Computed values

the reaction acac* + CH3OH* → Hacac* + CH3O* on Mo(321), Hacac: acetylacetone (enol), acac: acetylacetonate; r²SCAN+rVV10//rev-vdW-DF2 (remark: the same calculation in rev-vdW-DF2 missed its lab check); activation barrier from the separately adsorbed reactants 0.46 eV
SrIrIn₂ (Cmcm, no. 63), structure optimized with r2SCAN, axes chosen so that b > c > a; LAK + Boltzmann transport with a constant mean free path (remark: the same calculation in r2SCAN missed its lab check; the mean Hall coefficient's sign depends on the scattering that is assumed; so anisotropic that a polycrystal's value can lie far from the mean); ordinary weak-field Hall coefficient at 295 K (negative if electron-like) (field along a) -4.75 ×10⁻¹⁰ m³/C; ordinary weak-field Hall coefficient at 295 K (negative if electron-like) (field along b) 0.622 ×10⁻¹⁰ m³/C; ordinary weak-field Hall coefficient at 295 K (negative if electron-like) (field along c) 2.33 ×10⁻¹⁰ m³/C; ordinary weak-field Hall coefficient at 295 K (negative if electron-like) (averaged over directions) -0.598 ×10⁻¹⁰ m³/C
the reaction Al(C2H5)2(acac)* → Al(C2H5)2* + acac* on Al/Ni-terminated NiAl(110), acac: acetylacetonate; harmonic transition-state theory on r²SCAN+rVV10//rev-vdW-DF2 (remark: the same calculation in rev-vdW-DF2 missed its lab check on barriers; DFT didn't follow the whole path); log10 of the forward rate constant in s⁻¹ (200 °C) 1.1; log10 of the forward rate constant in s⁻¹ (300 °C) 3.4; log10 of the forward rate constant in s⁻¹ (400 °C) 5.0; log10 of the backward rate constant in s⁻¹ (300 °C, per site at unit coverages) 4.8; log10 of the reaction probability per collision from the gas (300 °C) -5.8
NCO⁻ formation via the gas-phase ion-pair process Ga(NCO) + e → NCO⁻ + Ga⁺ + e; B2GP-PLYP-D3(BJ)//ωB97X-D3(BJ) (remark: not checked against measurements); thermochemical threshold energy at 0 K 7.13 eV
Co(0001), with a full layer of H in fcc hollows, band of the up-and-down vibration of H bonded to three Co (mixed with the in-plane vibration of H bonded to three Co; 16 modes per cell), simulation cell of 0.8 nm²; r²SCAN+rVV10 (remark: such values missed their lab check in r2SCAN+rVV10); harmonic wavenumber of the band's lowest mode 1112 cm-1; harmonic wavenumber of the band's highest mode 1187 cm-1
interstitial H near the SiO₂/Si₀.₅Ge₀.₅(001) interface, with Si₀.₅Ge₀.₅ strained to match Si, within amorphous SiO₂, 5.6 Å off interface 1, attached to 1 O in charge state q = +1, to 1 Si in charge state q = -1; DFT-HSE06 (remark: one site in one model; this method missed its lab check); isotropic H-1 hyperfine coupling of the atom with the most spin (charge state 0) 1467.0 MHz
the intermediate in the aqueous cleavage of the Si-H bond of Si(SiH3)(OH)2-H (a cluster model of silicon) by water, 3 further explicit waters, in pure water, associative path; at this point: adduct; B3LYP-D4/C-PCM; Si-H distance (bond to the leaving group) 1.561 Å
bare C54-TiSi2(001), reaction Ru(cymene)(chd) → Ru(cymene)* + chd* (with further changes of bonds; Ru(cymene)(chd) = (1,3-cyclohexadiene)(p-cymene)ruthenium), 1.57 nm² cell, gas at 10 Pa; transition-state theory on rev-vdW-DF2//r²SCAN+rVV10 (remark: this method missed its lab check on sticking probabilities; a higher saddle may lie on the way; crowded by its periodic images; its electronic state is in doubt; other bonds change too; the adsorbed molecule has a nearly broken bond; the slab has a lower form; with estimated vibrations); log10 of the net rate per site in s⁻¹, ignoring competing reactions (150 °C) 4.1; log10 of the net rate per site in s⁻¹, ignoring competing reactions (250 °C) 4.1; log10 of the net rate per site in s⁻¹, ignoring competing reactions (350 °C) 4.1; log10 of the net rate per site in s⁻¹, ignoring competing reactions (450 °C) 4.0
reaction 1/6 AlH3(N(CH3)3)(g) + IrCl(CO)3(g) → Ir(s) + 1/6 AlCl3(g) + 1/6 N(CH3)3(g) + 3 CO(g) + 1/2 HCl(g); optB88-vdW//rev-vdW-DF2 (remark: this method missed its lab check, putting depositions too far uphill); electronic reaction energy 1.46 eV; reaction free energy with each gas at 1 bar (200 °C) -0.41 eV; reaction free energy with each gas at 1 bar (300 °C) -0.77 eV; reaction free energy with each gas at 1 bar (400 °C) -1.12 eV
a single Ru adatom on Ta(110) with Pd in a quarter of its top layer; transition-state theory on PBEsol with r²SCAN+rVV10's prefactor (remark: not checked against measurements; the added element's arrangement is assumed); rate per path of hopping in the easiest direction (25 °C) 9e-07 s⁻¹; rate per path of hopping in the easiest direction (100 °C) 0.0045 s⁻¹; rate per path of hopping in the easiest direction (250 °C) 75 s⁻¹; rate per path of hopping in the easiest direction (400 °C) 16000 s⁻¹
pristine Cu(111) after an uptake of 18.2 H atoms nm⁻², recoil ejection of H from the surface, H recoil perpendicular to and away from the surface, outermost site, 3 H–Cu surface bonds, cell area 0.66 nm², 0 K; r²SCAN+rVV10 on r²SCAN geometries (remark: the same calculation in r2SCAN missed its lab check on differences between elements' cohesive energies); frozen-atom removal energy (to take neutral H far away with every atom frozen) 2.46 eV
4H-carborundum, nearest-neighbor Fᵢ–O_{C} pair, 4H polytype, charge 0, spin 1/2, on the quasi-cubic site of C, about Cs symmetry, nucleus: Si with 4 C at 1.87 to 1.89 Å, 2.73 Å from the atom with the most spin, mean of 2 alike; DFT-HSE06; net spin on the atom (in its Voronoi cell) 0.058 electrons; net s spin on the atom (in its PAW sphere) 0.001 electrons; net p spin on the atom (in its PAW sphere) 0.004 electrons; net d spin on the atom (in its PAW sphere) 0.013 electrons
N dangling bond (backed by two Si) near the interface of nitrided SiO2 on Si0.75Ge0.25(110) strained to Si, 0.3 Å into the amorphous SiO2 from interface 2, total charge 0, reaction: N• + H2 → N-H + H; DFT-r2SCAN (remark: one path at one site in one model; the released atom ends up bonded, not free; the reactants have a lower arrangement; only H's modes are counted; not checked against measurements); zero-point correction to the forward barrier (with hydrogen) -0.097 eV; zero-point correction to the forward barrier (with deuterium) -0.068 eV; zero-point correction to the reverse barrier (with hydrogen) -0.237 eV; zero-point correction to the reverse barrier (with deuterium) -0.168 eV; zero-point correction to the reaction energy (with hydrogen) 0.141 eV; zero-point correction to the reaction energy (with deuterium) 0.100 eV
wurtzite AlN co-doped with Mg (16.7% of cation sites) and Si (16.7% of cation sites), (0001)-oriented film at -3% biaxial strain, single Al₃₂Mg₈Si₈N₄₈ special quasirandom structure, monodomain; r²SCAN+rVV10 (remark: not checked against measurements); piezoelectric constant e33 0.93 C/m²; piezoelectric constant e31 -0.76 C/m²; piezoelectric constant e15 -0.54 C/m²; piezoelectric constant e31,f of a clamped film -1.00 C/m²
YAu₂ (I4/mmm, no. 139), relaxed using the r2SCAN functional; HSE06 + Boltzmann transport with a constant mean free path (remark: the same calculation in r2SCAN missed its lab check; the mean Hall coefficient's sign depends on the scattering that is assumed); ordinary weak-field Hall coefficient at 295 K (negative if electron-like) (field along a) -1.45 ×10⁻¹⁰ m³/C; ordinary weak-field Hall coefficient at 295 K (negative if electron-like) (field along c) 3.21 ×10⁻¹⁰ m³/C; ordinary weak-field Hall coefficient at 295 K (negative if electron-like) (averaged over directions) 0.105 ×10⁻¹⁰ m³/C
the reaction cyclo[CCH2CCHCHCHCHCH]* → cyclo[CCCH2CCHCHCHCH]* + H* on Si-terminated PtSi(011) (axes b < a < c); harmonic transition-state theory on RPBE//rev-vdW-DF2; log10 of the forward rate constant in s⁻¹ (200 °C) -1.4; log10 of the forward rate constant in s⁻¹ (300 °C) 1.1; log10 of the forward rate constant in s⁻¹ (400 °C) 2.9; log10 of the backward rate constant in s⁻¹ (300 °C, per site at unit coverages) 8.3